Relaxed structures from a DFT study of these cases:
- an O vacancy with added S near the interface of amorphous HfO2 on amorphous InGaZnO4
- an O vacancy near the interface of amorphous HfO2 on amorphous InGaZnO4

They can include metastable forms and reference structures, such as a clean host or a free molecule. Learned potentials proposed many of the starting structures, and made any amorphous part.

A periodic cell (Ga20Hf40In20O159SZn20, charge +2), relaxed in HSE06:
260
Lattice="11 0 0 0 11 0 0 0 26.3517" pbc="T T T"
O 7.789 1.035 0.053
O 6.005 8.388 0.112
In 1.669 9.311 0.267
O 5.123 0.064 0.481
O 4.274 5.726 0.453
O 3.38 8.275 0.718
Ga 0.805 4.337 0.753
In 9.409 2.2 0.889
O 10.335 5.614 0.949
Zn 5.213 2.009 1.031
O 0.168 7.979 1.132
O 7.594 9.774 1.548
Zn 6.955 7.519 1.627
O 7.148 5.43 1.713
In 1.843 1.043 1.95
In 4.798 9.567 1.858
In 9.663 9.588 1.89
O 0.709 10.304 1.865
O 0.775 2.87 2.033
O 1.805 5.383 1.99
Zn 7.243 0.588 2.101
O 3.628 2.136 2.211
O 6.624 2.426 2.341
Ga 8.946 5.524 2.312
In 3.589 6.601 2.288
O 8.774 7.473 2.3
Ga 0.606 6.77 2.472
O 9.236 0.869 2.634
O 9.212 3.671 2.669
O 5.328 7.751 2.79
O 3.173 10.437 2.846
Zn 2.897 3.758 2.904
Zn 6.165 4.198 2.925
O 1.932 7.824 3.15
O 5.828 10.854 3.416
O 4.465 4.867 3.453
Ga 1.594 9.614 3.595
Zn 4.202 0.929 3.73
O 10.435 5.943 3.668
In 0.094 3.872 3.817
Zn 8.143 2.45 3.858
O 10.302 9.321 3.935
O 1.228 0.605 4.114
O 7.69 6.006 4.501
In 9.131 7.629 4.535
In 10.205 0.4 4.603
O 1.983 4.028 4.61
In 5.809 7.209 4.75
Ga 6.849 10.395 4.847
O 3.693 6.838 4.925
O 6.764 3.298 5.012
O 7.301 8.666 4.975
O 8.189 0.687 5.228
O 10.237 2.631 5.208
O 3.753 1.704 5.421
O 2.069 9.425 5.449
In 3.653 4.833 5.533
Ga 7.289 4.831 5.865
In 2.047 0.61 6.107
Zn 5.449 2.16 6.084
Ga 3.03 8.015 6.124
O 6.013 0.099 6.335
O 5.673 5.639 6.278
O 9.957 7.521 6.465
O 10.99 10.752 6.494
O 4.788 8.473 6.691
Zn 0.435 8.8 6.752
Ga 10.692 3.04 6.949
Ga 7.78 0.978 7.092
O 0.123 4.756 7.414
O 8.376 4.899 7.355
O 1.871 7.415 7.398
Ga 9.817 6.083 7.549
Ga 4.926 10.135 7.465
O 1.049 1.912 7.637
O 3.358 4.476 7.553
O 6.521 2.253 7.698
Zn 5.61 6.977 7.705
O 3.191 10.707 7.709
O 9.243 2.166 7.767
Zn 1.806 5.582 8.059
O 8.51 10.617 8.099
In 10.457 0.392 8.424
O 7.243 7.288 8.675
O 0.686 9.56 8.841
In 7.857 3.472 8.894
O 5.816 10.382 9.02
Zn 2.094 2.253 9.197
Ga 4.275 4.507 9.237
O 4.574 6.419 9.22
O 10.311 6.665 9.291
In 7.618 9.191 9.251
Ga 2.465 10.006 9.273
Zn 5.573 1.349 9.447
O 4.004 2.655 9.563
O 6.182 4.483 9.987
Ga 10.969 8.307 9.998
O 2.487 5.359 10.085
O 3.703 8.902 10.053
O 2.282 0.474 10.323
O 7.238 1.968 10.268
O 10.208 0.912 10.396
O 9.124 3.967 10.537
In 6.404 6.587 10.517
Ga 3.24 7.109 10.48
O 9.373 9.031 10.584
Ga 9.727 5.683 10.749
O 1.358 2.748 10.98
O 1.446 7.831 11.014
O 6.588 8.757 11.098
Ga 4.994 9.777 11.179
O 5.153 0.599 11.316
In 8.411 0.664 11.284
Zn 0.748 0.585 11.535
In 3.526 1.796 11.601
Ga 1.826 4.393 11.609
O 8.271 6.422 11.577
Zn 6.93 3.38 11.682
O 4.617 6.719 11.814
O 0.11 5.214 11.885
O 3.609 3.873 12.087
In 10.104 3.208 12.327
In 8.622 8.453 12.496
O 0.622 9.973 12.653
O 8.196 2.222 12.779
Ga 4.572 5.2 12.8
Ga 1.144 8.258 12.867
O 4.344 9.341 12.873
O 8.258 10.529 12.962
O 6.313 4.578 13.115
O 10.975 1.549 13.199
O 10.469 7.492 13.316
O 2.901 1.063 13.452
O 2.089 6.761 13.525
O 1.345 3.963 13.581
Zn 7.922 5.765 13.592
Zn 5.62 8.19 13.596
O 7.342 7.587 13.829
O 9.537 4.564 13.941
Zn 10.53 10.699 13.986
Hf 0.316 5.734 14.104
Zn 3.305 10.267 14.188
Hf 1.556 2.153 14.448
Hf 7.715 1.046 14.476
O 4.289 5.49 14.597
O 5.898 2.349 14.7
O 1.974 8.844 14.938
Hf 5.753 4.304 15.343
O 9.226 10.958 15.345
Hf 3.074 7.085 15.371
O 4.826 8.14 15.479
O 6.399 0.002 15.603
O 0.883 0.321 15.618
O 7.488 5.221 15.647
O 8.6 2.36 15.716
O 0.188 2.872 15.849
O 1.711 5.628 15.91
O 10.271 6.021 15.887
O 2.93 2.522 15.953
Hf 9.37 4.204 16.107
O 3.905 10.614 16.061
Hf 4.798 1.424 16.185
Hf 10.2 1.206 16.652
Hf 5.678 9.47 16.675
Hf 1.26 9.636 16.755
O 7.377 8.219 16.892
O 5.321 3.315 17.015
O 5.246 5.887 16.98
O 10.784 8.232 17.177
O 2.462 7.801 17.287
Hf 1.76 3.375 17.478
Hf 0.58 6.372 17.497
Hf 7.249 6.267 17.568
O 10.869 4.294 17.682
O 10.397 10.568 17.84
O 8.4 4.643 17.87
O 5.452 0.988 18.033
Hf 8.998 8.886 18.112
O 0.926 1.771 18.291
O 9.296 1.992 18.304
O 2.295 10.276 18.305
O 1.986 5.222 18.639
S 5.121 5.581 18.631
O 5.108 9.37 18.612
O 7.824 10.463 18.569
O 3.173 2.6 18.706
Hf 5.123 2.902 19.046
O 8.204 7.224 19.07
Hf 3.286 8.559 19.209
Hf 9.718 3.772 19.348
O 10.453 6.05 19.37
Hf 2.378 0.878 19.639
Hf 9.526 0.434 19.668
Hf 6.202 0.068 19.842
O 1.425 7.814 19.754
O 6.802 2.284 20.026
O 9.852 9.139 19.965
O 4.449 1.21 20.392
Hf 1.212 5.79 20.433
O 8.405 4.711 20.542
O 0.454 0.245 20.598
O 0.321 3.994 20.708
O 2.847 9.953 20.657
O 9.633 2.164 20.776
O 4.031 7.549 20.813
O 4.848 3.915 20.884
Hf 9.101 6.615 20.939
O 7.984 0.122 20.963
Hf 0.58 9.167 21.14
O 2.198 2.116 21.338
O 5.857 9.866 21.512
Hf 7.071 3.544 21.637
O 10.986 7.051 21.776
O 7.814 7.848 21.837
Hf 0.292 2.206 21.887
Hf 4.434 5.805 21.99
O 2.323 5.841 22.088
O 6.407 5.399 22.219
Hf 4.008 2.249 22.342
Hf 4.019 9.23 22.356
Hf 7.82 9.769 22.44
O 1.95 8.675 22.632
O 10.001 9.568 22.59
O 3.911 0.216 22.876
O 5.98 2.325 22.892
O 8.888 5.744 22.894
O 8.372 3.078 23.186
O 4.969 7.434 23.206
O 3.983 4.243 23.263
O 0.547 0.796 23.466
O 0.205 3.349 23.536
Hf 1.363 6.976 23.537
Hf 7.2 6.752 23.603
O 8.457 0.147 24.012
O 7.236 8.752 24.145
O 3.15 2.078 24.302
Hf 9.552 4.399 24.328
Hf 10.312 10.425 24.431
O 6.041 0.262 24.567
Hf 7.191 1.987 24.58
O 3.831 9.278 24.566
O 10.963 6.004 24.651
O 2.863 6.36 24.691
Hf 4.04 0.246 24.934
O 5.797 5.809 24.884
O 0.522 8.605 24.925
Hf 1.103 2.058 25.031
Hf 3.931 4.335 25.261
O 8.383 6.287 25.322
Hf 4.481 7.415 25.413
O 5.467 3.014 25.715
O 8.177 3.537 25.652
Hf 7.198 10.027 25.826
O 10.696 0.814 25.922
Hf 10.054 7.255 25.943
O 9.23 9.247 25.923
O 10.663 3.356 25.96
O 2.18 3.681 26.019
O 2.291 0.387 26.147
Zn 6.884 4.898 26.239

A periodic cell (Ga20Hf40In20O159SZn20, charge +1, net moment 1 μB), relaxed in HSE06:
260
Lattice="11 0 0 0 11 0 0 0 26.3517" pbc="T T T"
O 7.784 1.005 0.062
O 5.994 8.361 0.122
In 1.669 9.271 0.26
O 5.12 0.042 0.472
O 4.3 5.693 0.452
O 3.384 8.244 0.701
Ga 0.806 4.312 0.751
In 9.413 2.16 0.888
O 10.317 5.574 0.921
Zn 5.198 1.978 1.028
O 0.166 7.939 1.131
O 7.594 9.743 1.537
Zn 6.956 7.514 1.637
O 7.147 5.419 1.731
In 4.792 9.537 1.834
In 1.841 1.015 1.926
In 9.662 9.559 1.881
O 0.71 10.27 1.861
O 0.777 2.847 2.034
O 1.801 5.363 1.987
Zn 7.231 0.558 2.082
O 3.617 2.115 2.207
Ga 8.952 5.501 2.303
In 3.599 6.576 2.254
O 8.777 7.45 2.305
O 6.605 2.399 2.351
Ga 0.618 6.754 2.481
O 9.229 0.843 2.632
O 9.209 3.647 2.669
O 5.324 7.733 2.796
O 3.174 10.418 2.833
Zn 2.894 3.737 2.907
Zn 6.157 4.178 2.927
O 1.946 7.806 3.148
O 5.827 10.83 3.409
O 4.458 4.852 3.456
Ga 1.601 9.597 3.588
Zn 4.203 0.906 3.72
O 10.438 5.919 3.659
Zn 8.127 2.428 3.846
In 0.091 3.847 3.812
O 10.3 9.303 3.932
O 1.227 0.589 4.101
O 7.69 5.999 4.512
In 9.128 7.614 4.533
In 10.204 0.384 4.595
O 1.978 4.014 4.61
In 5.806 7.199 4.753
Ga 6.847 10.385 4.843
O 3.694 6.829 4.94
O 6.763 3.292 5.009
O 7.3 8.658 4.975
O 8.188 0.681 5.22
O 10.242 2.614 5.21
O 3.755 1.692 5.409
O 2.072 9.418 5.442
In 3.644 4.828 5.535
Ga 7.288 4.822 5.87
In 2.045 0.602 6.095
Zn 5.448 2.153 6.079
Ga 3.034 8.014 6.131
O 6.013 0.099 6.327
O 5.674 5.63 6.285
O 9.962 7.513 6.457
O 10.991 10.746 6.488
O 4.793 8.475 6.693
Zn 0.434 8.795 6.755
Ga 10.695 3.038 6.947
Ga 7.785 0.98 7.085
O 0.125 4.754 7.415
O 8.38 4.899 7.358
O 1.869 7.42 7.4
Ga 4.929 10.137 7.465
O 1.053 1.907 7.623
O 3.349 4.477 7.552
Ga 9.821 6.084 7.554
O 6.529 2.255 7.691
Zn 5.62 6.977 7.706
O 3.191 10.705 7.698
O 9.245 2.167 7.765
Zn 1.804 5.589 8.073
O 8.515 10.61 8.078
In 10.457 0.389 8.422
O 7.248 7.299 8.678
O 0.685 9.56 8.834
In 7.863 3.476 8.901
O 5.826 10.398 9.012
Zn 2.109 2.256 9.173
Ga 4.281 4.517 9.233
O 4.574 6.425 9.213
O 10.326 6.679 9.288
In 7.626 9.202 9.258
Ga 2.464 10.007 9.266
Zn 5.583 1.363 9.443
O 4.015 2.661 9.537
O 6.188 4.494 9.972
Ga 10.982 8.32 10.018
O 3.717 8.912 10.03
O 2.479 5.382 10.074
O 2.277 0.476 10.306
O 7.243 1.981 10.278
O 10.202 0.92 10.386
O 9.137 3.982 10.529
In 6.406 6.6 10.523
Ga 3.241 7.126 10.484
O 9.377 9.04 10.581
Ga 9.731 5.702 10.747
O 1.388 2.753 10.955
O 1.466 7.874 11.032
O 6.589 8.78 11.094
Ga 4.995 9.797 11.167
O 5.151 0.62 11.303
In 8.418 0.687 11.311
Zn 0.748 0.611 11.53
In 3.516 1.811 11.584
Ga 1.83 4.4 11.597
O 8.278 6.445 11.57
Zn 6.908 3.393 11.694
O 4.617 6.736 11.8
O 0.122 5.233 11.868
O 3.627 3.891 12.042
In 10.085 3.245 12.34
In 8.652 8.47 12.508
O 0.568 10.003 12.643
O 8.178 2.246 12.795
Ga 4.583 5.209 12.786
Ga 1.166 8.317 12.907
O 4.343 9.373 12.858
O 8.294 10.553 12.988
O 6.314 4.614 13.094
O 10.961 1.583 13.179
O 10.489 7.515 13.304
O 2.879 1.067 13.418
O 2.104 6.798 13.527
O 1.364 3.981 13.556
Zn 7.9 5.779 13.595
Zn 5.636 8.242 13.589
O 7.349 7.617 13.82
O 9.554 4.606 13.92
Zn 10.464 10.747 13.966
Hf 0.35 5.763 14.089
Zn 3.354 10.307 14.215
Hf 1.556 2.165 14.437
Hf 7.702 1.117 14.528
O 4.252 5.525 14.557
O 5.932 2.433 14.812
O 1.981 8.878 14.915
O 9.215 0.006 15.379
Hf 3.108 7.109 15.375
O 4.807 8.245 15.438
Hf 5.7 4.441 15.469
O 6.388 0.043 15.618
O 0.872 0.354 15.611
O 7.524 5.242 15.614
O 8.627 2.403 15.744
O 0.203 2.901 15.829
O 2.932 2.565 15.914
O 1.741 5.651 15.909
O 10.311 6.071 15.858
Hf 9.384 4.262 16.078
O 3.889 10.692 16.088
Hf 4.808 1.503 16.254
Hf 10.212 1.254 16.68
Hf 5.665 9.52 16.689
Hf 1.256 9.672 16.732
O 5.349 6.009 16.861
O 7.366 8.303 16.897
O 5.219 3.4 17.101
O 10.79 8.272 17.163
O 2.459 7.843 17.277
Hf 1.784 3.404 17.453
Hf 7.218 6.311 17.528
Hf 0.607 6.413 17.485
O 10.901 4.335 17.641
O 8.435 4.685 17.829
O 10.382 10.611 17.864
O 5.523 1.044 18.066
Hf 9 8.931 18.098
O 0.881 1.835 18.291
O 9.268 2.015 18.331
O 2.252 10.311 18.307
O 3.172 2.514 18.636
O 2.025 5.235 18.628
O 5.075 9.428 18.629
O 7.817 10.494 18.619
O 8.258 7.27 19.038
Hf 5.083 2.946 19.132
S 5.546 5.549 19.205
Hf 3.246 8.607 19.202
Hf 9.743 3.81 19.284
O 10.486 6.049 19.339
Hf 9.467 0.466 19.696
Hf 2.337 0.901 19.657
O 1.399 7.814 19.738
Hf 6.172 0.079 19.872
O 9.842 9.155 19.977
O 6.75 2.313 20.134
O 4.415 1.167 20.396
Hf 1.233 5.777 20.419
O 8.434 4.744 20.468
O 0.367 0.292 20.615
O 0.338 3.978 20.678
O 2.753 9.966 20.67
O 9.508 2.256 20.825
O 3.981 7.613 20.797
O 4.362 3.784 20.889
Hf 9.113 6.62 20.866
O 7.959 0.132 21.027
Hf 0.566 9.177 21.136
O 2.153 2.056 21.387
O 5.854 9.823 21.521
Hf 7.405 3.432 21.705
Hf 4.455 5.705 21.801
O 10.974 7.019 21.767
O 7.811 7.777 21.842
Hf 0.247 2.224 21.899
O 2.35 5.851 22.071
O 6.391 5.187 22.193
Hf 4.014 2.276 22.337
Hf 4.01 9.18 22.341
Hf 7.804 9.708 22.453
O 1.926 8.662 22.643
O 9.993 9.528 22.601
O 8.834 5.559 22.849
O 3.91 0.182 22.87
O 6.038 2.379 22.884
O 4.979 7.336 23.148
O 8.533 2.878 23.302
O 3.998 4.262 23.275
O 0.498 0.792 23.466
O 0.265 3.366 23.548
Hf 7.158 6.647 23.54
Hf 1.38 6.946 23.517
O 8.424 0.027 24.057
O 7.19 8.666 24.14
O 3.153 2.066 24.312
Hf 9.568 4.38 24.376
Hf 10.309 10.39 24.435
O 3.861 9.228 24.538
O 6.033 0.244 24.561
Hf 7.156 1.975 24.623
O 10.959 5.989 24.63
O 2.841 6.355 24.731
Hf 4.034 0.213 24.901
O 5.803 5.766 24.885
O 0.512 8.585 24.931
Hf 1.107 2.035 25.019
Hf 3.931 4.309 25.244
O 8.395 6.254 25.27
Hf 4.499 7.377 25.367
O 5.463 2.975 25.715
O 8.154 3.54 25.684
Hf 7.196 9.981 25.8
O 10.699 0.78 25.935
Hf 10.05 7.23 25.928
O 9.222 9.2 25.93
O 10.663 3.313 25.966
O 2.174 3.66 26.019
O 2.29 0.343 26.13
Zn 6.878 4.904 26.257

A periodic cell (Ga20Hf40In20O159SZn20, charge +1, net moment 1 μB), relaxed in HSE06:
260
Lattice="11 0 0 0 11 0 0 0 26.3517" pbc="T T T"
O 7.788 1.015 0.068
O 5.988 8.383 0.125
In 1.664 9.294 0.258
O 4.273 5.712 0.446
O 5.111 0.065 0.492
Ga 0.806 4.329 0.746
O 3.374 8.261 0.712
In 9.415 2.184 0.883
O 10.338 5.604 0.945
Zn 5.204 2.007 1.024
O 0.155 7.968 1.131
Zn 6.942 7.489 1.617
O 7.595 9.757 1.553
O 7.141 5.408 1.708
In 4.795 9.548 1.848
In 1.843 1.03 1.935
In 9.66 9.568 1.884
O 0.707 10.29 1.864
O 0.771 2.857 2.027
O 1.799 5.368 1.995
Zn 7.235 0.575 2.093
O 3.62 2.129 2.209
Ga 8.943 5.509 2.297
In 3.586 6.586 2.263
O 8.759 7.452 2.304
O 6.605 2.41 2.357
Ga 0.6 6.759 2.469
O 9.23 0.865 2.638
O 9.208 3.661 2.663
O 5.321 7.734 2.791
O 3.173 10.427 2.841
Zn 2.893 3.749 2.907
Zn 6.158 4.189 2.932
O 1.93 7.811 3.145
O 5.827 10.837 3.416
O 4.459 4.859 3.46
Ga 1.599 9.603 3.586
Zn 4.207 0.92 3.719
O 10.43 5.931 3.665
Zn 8.136 2.438 3.849
In 0.089 3.86 3.808
O 10.289 9.308 3.932
O 1.224 0.597 4.106
O 7.679 5.995 4.506
In 9.12 7.615 4.531
In 10.201 0.389 4.596
O 1.975 4.014 4.612
In 5.799 7.196 4.75
Ga 6.845 10.383 4.848
O 3.687 6.831 4.936
O 6.767 3.289 5.016
O 7.292 8.654 4.981
O 8.187 0.676 5.228
O 10.234 2.624 5.205
O 3.754 1.698 5.412
O 2.067 9.42 5.441
In 3.64 4.829 5.537
Ga 7.284 4.823 5.873
In 2.045 0.604 6.095
Zn 5.449 2.152 6.082
Ga 3.026 8.014 6.129
O 6.009 0.094 6.334
O 5.667 5.63 6.286
O 9.951 7.513 6.461
O 10.987 10.744 6.489
O 4.784 8.47 6.697
Zn 0.426 8.793 6.754
Ga 10.691 3.039 6.944
Ga 7.782 0.976 7.089
O 0.119 4.754 7.416
O 8.375 4.898 7.36
O 1.861 7.417 7.396
Ga 4.923 10.132 7.468
O 1.05 1.908 7.621
O 3.345 4.48 7.556
Ga 9.816 6.085 7.558
O 6.526 2.252 7.694
Zn 5.609 6.973 7.71
O 3.186 10.705 7.698
O 9.244 2.164 7.763
Zn 1.797 5.589 8.076
O 8.509 10.611 8.092
In 10.456 0.387 8.42
O 7.244 7.29 8.676
O 0.679 9.553 8.84
In 7.862 3.472 8.902
O 5.817 10.389 9.02
Zn 2.104 2.251 9.174
Ga 4.274 4.51 9.238
O 4.574 6.415 9.225
O 10.324 6.674 9.294
In 7.624 9.191 9.258
Ga 2.457 10.001 9.262
Zn 5.579 1.361 9.442
O 4.011 2.655 9.534
O 6.186 4.485 9.984
Ga 10.98 8.314 10.029
O 3.708 8.901 10.017
O 2.47 5.379 10.08
O 2.276 0.468 10.307
O 7.242 1.974 10.273
O 10.206 0.914 10.385
O 9.136 3.974 10.531
In 6.408 6.591 10.525
Ga 3.235 7.121 10.49
O 9.373 9.032 10.588
Ga 9.73 5.693 10.751
O 1.389 2.745 10.959
O 1.46 7.857 11.046
O 6.58 8.767 11.09
Ga 4.989 9.795 11.146
O 5.147 0.617 11.3
In 8.418 0.675 11.294
Zn 0.747 0.6 11.531
In 3.512 1.803 11.587
Ga 1.825 4.393 11.604
O 8.277 6.436 11.575
Zn 6.911 3.387 11.695
O 4.617 6.732 11.811
O 0.113 5.217 11.881
O 3.626 3.884 12.031
In 10.082 3.233 12.349
In 8.645 8.461 12.514
O 0.575 9.984 12.639
O 8.184 2.235 12.782
Ga 4.578 5.197 12.783
O 4.318 9.361 12.828
Ga 1.159 8.293 12.925
O 8.277 10.543 12.971
O 6.314 4.608 13.107
O 10.97 1.572 13.182
O 10.479 7.498 13.325
O 2.895 1.071 13.437
O 2.092 6.765 13.543
Zn 5.605 8.207 13.544
O 1.365 3.967 13.564
Zn 7.909 5.778 13.612
O 7.327 7.607 13.812
O 9.541 4.586 13.938
Zn 10.486 10.731 13.966
Hf 0.333 5.736 14.109
Zn 3.329 10.276 14.192
Hf 7.704 1.092 14.502
Hf 1.557 2.156 14.451
O 4.233 5.484 14.553
O 5.925 2.401 14.752
O 1.962 8.849 14.914
Hf 5.71 4.41 15.429
Hf 3.1 7.072 15.387
O 4.796 8.211 15.407
O 9.218 10.989 15.356
O 6.391 0.014 15.593
O 0.877 0.337 15.599
O 7.516 5.233 15.639
O 8.616 2.385 15.728
O 0.194 2.899 15.837
O 2.925 2.537 15.949
O 1.725 5.616 15.934
O 10.293 6.036 15.881
Hf 9.359 4.237 16.119
O 3.891 10.654 16.054
Hf 4.804 1.463 16.187
Hf 10.212 1.234 16.659
Hf 5.664 9.482 16.655
Hf 1.244 9.652 16.736
O 5.308 5.98 16.835
O 7.352 8.246 16.894
O 5.257 3.348 17.052
O 10.775 8.245 17.168
O 2.45 7.829 17.277
Hf 1.769 3.408 17.472
Hf 0.581 6.391 17.501
Hf 7.167 6.276 17.571
O 10.87 4.307 17.687
O 10.393 10.581 17.832
O 8.387 4.654 17.873
O 5.466 1.006 18.024
Hf 8.982 8.885 18.104
O 0.925 1.788 18.262
O 9.29 1.999 18.307
O 2.275 10.299 18.291
O 1.988 5.248 18.647
O 5.085 9.391 18.598
O 7.819 10.47 18.573
O 3.152 2.633 18.737
Hf 5.113 2.889 19.064
S 5.357 5.529 19.14
O 8.195 7.251 19.074
Hf 3.256 8.601 19.193
Hf 9.699 3.779 19.338
O 10.437 6.053 19.366
Hf 2.357 0.895 19.638
Hf 9.507 0.433 19.666
O 1.406 7.817 19.739
Hf 6.194 0.062 19.838
O 6.801 2.233 20.03
O 9.854 9.157 19.958
O 4.422 1.157 20.368
Hf 1.195 5.789 20.43
O 0.428 0.266 20.597
O 8.402 4.695 20.564
O 0.318 3.987 20.701
O 2.777 9.968 20.659
O 9.609 2.169 20.777
O 4.006 7.645 20.813
Hf 9.08 6.605 20.92
O 7.981 0.102 20.975
O 4.843 3.719 21.001
Hf 0.574 9.174 21.13
O 2.188 2.107 21.356
O 5.85 9.864 21.523
Hf 7.064 3.491 21.641
Hf 4.472 5.795 21.837
O 10.977 7.04 21.771
O 7.797 7.833 21.84
Hf 0.276 2.206 21.88
O 2.359 5.865 22.05
O 6.403 5.343 22.238
Hf 4.011 2.246 22.348
Hf 4.004 9.21 22.344
Hf 7.799 9.751 22.443
O 1.931 8.675 22.64
O 9.992 9.558 22.594
O 3.894 0.202 22.884
O 5.994 2.279 22.931
O 8.882 5.733 22.897
O 8.383 3.052 23.193
O 3.979 4.273 23.24
O 4.953 7.387 23.166
O 0.541 0.792 23.465
O 0.208 3.346 23.535
Hf 1.373 6.962 23.516
Hf 7.188 6.723 23.597
O 8.449 0.129 24.023
O 7.217 8.726 24.154
O 3.173 2.094 24.33
Hf 9.545 4.393 24.325
Hf 10.314 10.413 24.424
O 6.04 0.238 24.585
Hf 7.208 1.961 24.585
O 10.967 5.995 24.638
O 3.841 9.255 24.559
O 2.842 6.357 24.711
Hf 4.041 0.228 24.926
O 5.801 5.806 24.894
O 0.517 8.597 24.923
Hf 1.101 2.057 25.023
Hf 3.923 4.322 25.221
O 8.386 6.269 25.321
Hf 4.478 7.392 25.389
O 5.484 3.033 25.731
O 8.183 3.518 25.658
Hf 7.197 10.003 25.829
O 10.696 0.808 25.922
Hf 10.053 7.24 25.926
O 9.228 9.232 25.92
O 10.663 3.348 25.957
O 2.173 3.681 26.009
O 2.286 0.368 26.138
Zn 6.843 4.839 26.244
